Calculated properties

DFT-r2SCAN predicts that ordered Y3Sc0.5Ga0.5N4 [P2/m] (-1.5% biaxial strain in the (001) plane) has a unit-cell parameter a of 5.819 angstrom, a b lattice parameter of 3.321 angstrom, a c lattice constant of 11.19 angstrom, a theoretical density of 5.915 g/cm3, an average nearest-neighbor distance ⟨dNN⟩ of 2.336 angstrom and a minimum first-shell distance around Sc of 2.274 angstrom.
DFT-PBEsol gives lead metastannate [P4/mbm] an E_form of -1.5 eV atom⁻¹.
DFT-PBEsol predicts that Pt2NiCu2Al5 [Cm] has an E_form of -0.6 eV atom⁻¹.
DFT-HSE06 gives Rb2ScSbS4 [P2/m] a V/N of 26 Å3/atom.
DFT-r2SCAN gives YAgO3 [R-3c] (on the lattice of YCuO3) an average nearest-neighbor distance ⟨dNN⟩ of 2.003 angstrom and an average distance from the Ag site to its 6 nearest neighbors of 1.975 angstrom.
DFT-PBEsol gives Ta3VMn4Co8 [Pm-3m] (+1.5% biaxial strain in the (111) plane, other dimensions held) a net magnetic moment μ of 1.5 Bohr magnetons per atom.
SOGGA11 predicts that TeO3 [P-421c] has a median ħω of optical transitions of 5.588 eV.
TASK predicts that Al2SeSCl2 [Pm] (+1.2% uniaxial strain along [010]) has a median ħω of optical transitions of 9.654 eV.
DFT-r2SCAN predicts that WAu4 [I4/m] (remark: doubtful: the average over energy may be far from the value at the Fermi level itself, and can even change the other way) has a D(E) averaged from about 0.2 eV below to about 0.2 eV above EF of 0.898 states/eV per atom.
DFT-PBEsol gives Sc3HfCo4 [Pmmm] (spins alternating (100) planes) a net magnetic moment μ of 0.0 Bohr magnetons per atom.
GAM predicts that Cs5AgO2Te [P4/mmm] has an elastic stiffness constant C33 of 23.63 GPa, an elastic stiffness constant C44 of 4.84 GPa, a Hill-averaged Poisson ratio of 0.328, a polycrystalline longitudinal sound velocity of 2.411 km s⁻¹, an isotropic aggregate VS of 1.220 km s⁻¹ and a Debye temperature ΘD from the average sound velocity of 116.4 K.
SevenNet-0 (machine-learned potential) gives TlHF2 [R-3m] a lowest zone-centre optic mode frequency (negative when imaginary) of 87.22 1/cm.
DFT-r2SCAN predicts that Mg3Y2LuN3O3 [C2/m] (remark: doubtful) has a directional harmonic mean hole mass ⟨1/mh*⟩⁻¹ of 0.346 m_0.
PBEsol+DMFT gives YNiS3 [Pnma] a maximum PM-phase persistent d-shell moment of 0.163 Bohr magnetons, a max. instantaneous d moment of 1.088 Bohr magnetons and a QP mass enhancement of 1.242.
PBEsol+DMFT gives W2HfVN4 [R3m] a maximum PM-phase persistent d-shell moment of 0.500 Bohr magnetons, a max. instantaneous d moment of 1.768 Bohr magnetons and a QP mass enhancement of 1.351.
PET-OMat-S (machine-learned potential) predicts that Ru2SiGe [P21] has an E_form of -0.4 eV atom⁻¹.
DFT-HSE06 gives TaSn4S6Se4 [P3m1] (remark: doubtful: it includes the strain energy of another functional's geometry) an E_form of -0.5 eV atom⁻¹.
N12 gives Zn2SnAs3 [Cc] (remark: doubtful: it includes the strain energy of another functional's geometry) an E_form of -0.1 eV atom⁻¹.
DFT-PBEsol gives UReB3 [P6_3/mmc] a D(E) averaged from about 0.2 eV below to about 0.2 eV above EF of 0.694 states/eV per atom.
vdW-DF2 predicts that Ga2AlNAs2 [P3m1] has an E_form of -0.2 eV atom⁻¹.
rev-vdW-DF2 gives Mo2V2STe7 [P3m1] (+1% uniaxial strain along [0001]) a unit-cell parameter a of 3.504 angstrom, a c lattice constant of 27.51 angstrom, a theoretical density of 6.922 g/cm3, an average nearest-neighbor distance ⟨dNN⟩ of 2.662 angstrom, a minimum first-shell distance around Mo of 2.726 angstrom and a largest Mo–ligand distance in the first coordination shell of 2.728 angstrom.
DFT-HSE06 predicts that SrTi3O7 [P2_1/m] has a computed Eg of 4.0 eV.
AK13 predicts that ordered Hg0.25Cd0.75Se0.5Te0.5 [R3m] has a computed Eg of 0.9 eV.
BEEF-vdW gives Cu2PbSeTe2 [Cmc2_1] (remark: doubtful: it includes the strain energy of another functional's geometry) an E_form of -0.1 eV atom⁻¹.
DFT-PBEsol gives Ca2GaTaO6 [I4/m] a computed lowest direct band-gap energy E_dir of 4.329 eV.
HISS predicts that Pb2SiC [R3m] (at 0.5 GPa) has a D(E) averaged from about 0.2 eV below to about 0.2 eV above EF of 0.213 states/eV per atom.
PET-OMAD-S (machine-learned potential) gives InBiSe2 [R3m] (R3m order with 55% unlike pairs) an energy difference ΔE with respect to the R3m arrangement having 40% dissimilar-atom pairs of 19.03 meV/atom.
DFT-PBEsol gives NbCu2 [Immm] a theoretical density of 9.008 g/cm3, an average nearest-neighbor distance ⟨dNN⟩ of 2.602 angstrom, a unit-cell parameter a of 2.619 angstrom, a b lattice parameter of 3.928 angstrom, a c lattice constant of 7.886 angstrom and an average distance from the Cu site to its 12 nearest neighbors of 2.674 angstrom.
MACE-MPA-0 (machine-learned potential) gives Y5NiSe4 [I4/m] an arithmetic mean of the Voigt and Reuss shear moduli of 37.78 GPa, a Hill Young's modulus EH of 94.78 GPa, an elastic stiffness constant C11 of 123.0 GPa, an elastic stiffness constant C12 of 36.74 GPa, an elastic stiffness constant C13 of 25.64 GPa and an elastic stiffness constant C33 of 157.9 GPa.
LDA (VWN) predicts that ordered Ta2Se0.25S0.75 [I4mm] (at 6 GPa) has a computed Eg of 0.0 eV.
DFT-r2SCAN predicts that Co6Rh [C2/m] has a net magnetic moment μ of 1.7 Bohr magnetons per atom.
DFT-r2SCAN gives Ag2SnP2 [P-3m1] a theoretical density of 6.716 g/cm3, an average nearest-neighbor distance ⟨dNN⟩ of 2.641 angstrom, a unit-cell parameter a of 3.983 angstrom, a c lattice constant of 7.133 angstrom and an average distance from the Ag site to its 7 nearest neighbors of 2.710 angstrom.